CdMgZnTe3 (Cm) by LDA (remark: doubtful: it includes the strain energy of another functional's geometry) -> mixing energy relative to CdZn2Te3 and CdMg2Te3 in the Imm2 structure 7.593 meV per atom